Computed values

| Compound | Space group | Method | Result |
|---|---|---|---|
| SrSc₄Si₅O₁₇ | P2₁/m | DFT-r2SCAN | average on-site force constant of Sr 95 N/m; average on-site force constant of Sc 259 N/m; average on-site force constant of Si 735 N/m; average on-site force constant of O 315 N/m |
| CaH₂P₂O₇ | C2/c | DFT-r2SCAN | average on-site force constant of Ca 141 N/m; average on-site force constant of H 194 N/m; average on-site force constant of P 1055 N/m; average on-site force constant of O 402 N/m |
| Gd2S3-type Y₂O₃ | - | DFT-r2SCAN | average on-site force constant of Y 239 N/m; average on-site force constant of O 157 N/m |
| D022 TaAl₃ | I4/mmm | DFT-r2SCAN | average on-site force constant of Ta 260 N/m; average on-site force constant of Al 143 N/m |
| BaS₄O₁₃ | C2/c | DFT-r2SCAN | average on-site force constant of Ba 83 N/m; average on-site force constant of S 1245 N/m; average on-site force constant of O 399 N/m |
| CdI2 | R-3m | r2SCAN+rVV10 | average on-site force constant of Cd 55 N/m; average on-site force constant of I 53 N/m |
| Rb₃Sr₂UO₆ (rubidium strontium uranium oxide) | C2/m | r2SCAN+U | average on-site force constant of Rb 46 N/m; average on-site force constant of Sr 126 N/m; average on-site force constant of U 474 N/m; average on-site force constant of O 113 N/m |
| Cs₃Ho₂Br₉ (cesium holmium bromide) | R-3c | r2SCAN+rVV10 | average on-site force constant of Cs 18 N/m; average on-site force constant of Ho 159 N/m; average on-site force constant of Br 56 N/m |
| Ca₅V₃O₁₃ (calcium vanadium oxide) | P6₃/m | DFT-r2SCAN | average on-site force constant of Ca 115 N/m; average on-site force constant of V 840 N/m; average on-site force constant of O 226 N/m |
| alpha-NbO(PO₄) | - | DFT-r2SCAN | average on-site force constant of Nb 599 N/m; average on-site force constant of P 987 N/m; average on-site force constant of O 345 N/m |
| Ca₂Co(BO₃)₂ | C2/m | r2SCAN+U | average on-site force constant of Ca 109 N/m; average on-site force constant of Co 184 N/m; average on-site force constant of B 621 N/m; average on-site force constant of O 307 N/m |
| SrLaNiO4 | Cmcm | r2SCAN+U | average on-site force constant of Sr 132 N/m; average on-site force constant of La 161 N/m; average on-site force constant of Ni 357 N/m; average on-site force constant of O 120 N/m |
| ZrNiP₂ (zirconium nickel phosphide) | P4/nmm | DFT-r2SCAN | average on-site force constant of Zr 165 N/m; average on-site force constant of Ni 150 N/m; average on-site force constant of P 156 N/m |
| NaCl·2H2O | P21/c | r2SCAN+rVV10 | average on-site force constant of Na 57 N/m; average on-site force constant of O 558 N/m; average on-site force constant of H 272 N/m; average on-site force constant of Cl 45 N/m |
| Sr2MnS3 | Pnma | DFT-r2SCAN | average on-site force constant of Sr 74 N/m; average on-site force constant of Mn 122 N/m; average on-site force constant of S 95 N/m |
| Be₃Mn₄Si₃O₁₂Se | P-43n | r2SCAN+U | average on-site force constant of Be 255 N/m; average on-site force constant of Mn 150 N/m; average on-site force constant of Si 753 N/m; average on-site force constant of O 327 N/m; average on-site force constant of Se 115 N/m |